DFT results

According to RPBE ΔSCF on r2SCAN+rVV10 geometries, a Si atom (bonded to 2 Cl, and to 2 Si of the surface) of intact adsorbed SiCl2 on bare NiSi(010), in the setting Pnma, whose b is the shortest axis (coverage 0.89 per nm²) (remark: its lab check passed, but had no case like this; the thin slab distorts; the surface is metastable, as it has a lower form; at best metastable, as a reacted form is lower) has an E<sub>B</sub>(Si 2p3/2) (E<sub>F</sub> = 0, calibrated to one experimental line) of 100.69 eV and a binding energy offset of the silicon 2p3/2 photoemission peak from the substrate's own peak of 1.02 eV.
At the r2SCAN ΔSCF on r2SCAN+rVV10 geometries level, a Si atom (in I3Si; bonded to 3 I, and to O of the surface) of reacted SiI4 (split into I3Si (on Hf and O) and I (on Hf)) on hydroxylated (-111) surface of monoclinic HfO<sub>2</sub> with 2.3 terminal and 2.3 bridging OH groups per nm² (coverage 0.76 per nm²) (remark: its lab check passed, but had no case like this; other products may be lower) shows a Si 2p3/2 BE (vs. E<sub>vac</sub> of the adsorbate-free surface, one-point calibration to experiment) of 107.80 eV.
At the r2SCAN ΔSCF on r2SCAN+rVV10 geometries level, a surface Si atom (bonded to 4 O; 3.1 Å below the adsorbate-free surface's top heavy atom) beside reacted Hf(OiPr)4 (split into C9H21HfO3 (on O) and C3H7O (on Si)) on a-SiO<sub>2</sub> with CH<sub>3</sub> bonded to surface Si at 4.1 groups/nm² (coverage 0.34 per nm²) (remark: its lab check passed, but had no case like this; one small patch, and a learned potential made the glass; other products may be lower) shows a Si 2p3/2 BE (vs. E<sub>vac</sub> of the adsorbate-free surface, one-point calibration to experiment) of 108.14 eV, a binding energy offset of the silicon 2p3/2 photoemission peak from the substrate's own peak of 0.05 eV, a Si 2p3/2 BE shift from the substrate line (initial-state part only) of 0.07 eV and a screening component of the substrate-referenced silicon 2p3/2 binding-energy shift of -0.02 eV.
At the PBEsol ΔSCF on r2SCAN+rVV10 geometries level, a surface Si atom (bonded to Si and 2 Ge, and to N of the adsorbate; 0.4 Å below the adsorbate-free surface's top heavy atom) beside reacted trisilylamine (split into SiH3 (on Ge) and H6NSi2 (on Si)) on bare Si0.5Ge0.5(100), with buckled dimers (p(2×2)) (coverage 0.82 per nm²) (remark: its lab check passed, but had no case like this; one random arrangement of the alloy; other products may be lower) shows a Si 2p3/2 BE (vs. E<sub>vac</sub> of the adsorbate-free surface, one-point calibration to experiment) of 104.83 eV and a binding energy offset of the silicon 2p3/2 photoemission peak from the substrate's own peak of 0.54 eV.
According to HSE06 ΔSCF on r2SCAN+rVV10 geometries, a surface Si atom (bonded to 3 C, and to Br of the adsorbate; level with the adsorbate-free surface's top heavy atom) beside reacted HBr (split into Br (on Si) and H (on C)) on bare 4H-SiC(11-20) (coverage 0.93 per nm²) (remark: its lab check passed, but had no case like this; other products may be lower) has a Si 2p3/2 BE (vs. E<sub>vac</sub> of the adsorbate-free surface, one-point calibration to experiment) of 105.59 eV and a binding energy offset of the silicon 2p3/2 photoemission peak from the substrate's own peak of 0.03 eV.
At the PBEsol ΔSCF on r2SCAN+rVV10 geometries level, a surface Si atom (bonded to H and 3 N; 0.2 Å below the adsorbate-free surface's top heavy atom; Si-N 1.64 to 1.79 Å; one of 2 alike) beside reacted trisilylamine (split into H6NSi3 (on N and Si) and 3 × H (on Si)) on clean (0001) surface of β-Si<sub>3</sub>N<sub>4</sub> (coverage 0.67 per nm²) (remark: its lab check passed, but had no case like this; the surface is metastable, as it has a lower form; other products may be lower) shows a Si 2p3/2 BE (vs. E<sub>vac</sub> of the adsorbate-free surface, one-point calibration to experiment) of 105.81 eV and a binding energy offset of the silicon 2p3/2 photoemission peak from the substrate's own peak of -0.91 eV.
At the HSE06 ΔSCF on r2SCAN+rVV10 geometries level, a surface Si atom (bonded to 3 Si, and to Cl of the adsorbate; 1.3 Å below the adsorbate-free surface's top heavy atom) beside reacted AlMe2Cl (split into CH3AlCl (on Si) and CH3 (on Si)) on bare Si(111), with adatoms and rest atoms (2×2) (coverage 0.65 per nm²) (remark: its lab check passed, but had no case like this; the real surface's full reconstruction is left out; other products may be lower) shows a Si 2p3/2 BE (vs. E<sub>vac</sub> of the adsorbate-free surface, one-point calibration to experiment) of 105.21 eV and a binding energy offset of the silicon 2p3/2 photoemission peak from the substrate's own peak of 1.11 eV.
At the PBEsol ΔSCF on r2SCAN+rVV10 geometries level, a Si atom (in SiH4, which has no bond to the surface; bonded to 4 H) of reacted Si2H6 (split into H3OSi (with OH from the slab, on Ge) and H4Si (with no bond to the surface)) on Ge(100)-(2×1):H,OH with one of each on every dimer and all OH along the same edge of the row (coverage 0.78 per nm²) (remark: its lab check passed, but had no case like this; other products may be lower) shows a Si 2p3/2 BE (vs. E<sub>vac</sub> of the adsorbate-free surface, one-point calibration to experiment) of 105.32 eV.
According to RPBE ΔSCF on r2SCAN+rVV10 geometries, a Si atom (bonded to 2 H and 2 N) of intact adsorbed SiH2(NEt2)2 on clean Ru(0001) (coverage 0.63 per nm²) (remark: its lab check passed, but had no case like this; at best metastable, as a reacted form is lower; a charge-transfer final state, so the main line may lie higher) has an E<sub>B</sub>(Si 2p3/2) (E<sub>F</sub> = 0, calibrated to one experimental line) of 101.11 eV.
At the RPBE ΔSCF on r2SCAN+rVV10 geometries level, a Si atom (in C3H9Si; bonded to 3 C, and to Si and Ti of the surface) of reacted SiMe3(OMe) (split into C3H9Si (on Si and Ti) and CH3O (on Ti)) on clean C54 TiSi<sub>2</sub>(001) surface (coverage 0.64 per nm²) (remark: its lab check passed, but had no case like this; the thin slab distorts; the surface is metastable, as it has a lower form; other products may be lower) shows an E<sub>B</sub>(Si 2p3/2) (E<sub>F</sub> = 0, calibrated to one experimental line) of 100.10 eV and a binding energy offset of the silicon 2p3/2 photoemission peak from the substrate's own peak of 1.02 eV.
At the PBEsol ΔSCF on r2SCAN+rVV10 geometries level, a surface Si atom (bonded to 3 Co and Si, and to Co of the adsorbate; 0.1 Å above the adsorbate-free surface's top heavy atom) beside intact adsorbed Co2(CO)8 on uncovered (111) face of CoSi<sub>2</sub> with a terminal silicon–cobalt–silicon trilayer (coverage 0.91 per nm²) (remark: its lab check passed, but had no case like this; at best metastable, as a reacted form is lower) shows an E<sub>B</sub>(Si 2p3/2) (E<sub>F</sub> = 0, calibrated to one experimental line) of 99.45 eV and a binding energy offset of the silicon 2p3/2 photoemission peak from the substrate's own peak of -0.12 eV.
According to PBEsol ΔSCF on r2SCAN+rVV10 geometries, a Si atom (bonded to 2 Cl and Si, and to 2 O of the surface) of intact adsorbed Si2Cl6 on hydroxylated monoclinic ZrO<sub>2</sub> (-111) facet with 4.5 μ-OH groups per nm² (coverage 0.75 per nm²) (remark: its lab check passed, but had no case like this; partly dissociated, with a bond stretched by over 18%; a bond of the surface opens) has a Si 2p3/2 BE (vs. E<sub>vac</sub> of the adsorbate-free surface, one-point calibration to experiment) of 106.80 eV.
According to r2SCAN ΔSCF on r2SCAN+rVV10 geometries, a Si atom (in Cl2HSi; bonded to H and 2 Cl, and to O of the surface) of reacted SiHCl3 (split into Cl2HSi (on O) and Cl (on Al)) on a-Al<sub>2</sub>O<sub>3</sub> with F coverage of 7.2 nm⁻² (coverage 0.90 per nm²) (remark: its lab check passed, but had no case like this; one small patch, and a learned potential made the glass; the surface is metastable, as it has a lower form; other products may be lower) has a Si 2p3/2 BE (vs. E<sub>vac</sub> of the adsorbate-free surface, one-point calibration to experiment) of 109.09 eV.
According to PBEsol ΔSCF on r2SCAN+rVV10 geometries, a Si atom (in ClH2Si; bonded to 2 H and Cl, and to 4 Cu of the surface) of the adsorbed product of the step SiH2Cl2 → SiH2Cl* + Cl* on clean Cu(100) (coverage 0.99 per nm²) (remark: its lab check passed, but had no case like this; the product may have lower forms) has an E<sub>B</sub>(Si 2p3/2) (E<sub>F</sub> = 0, calibrated to one experimental line) of 100.54 eV.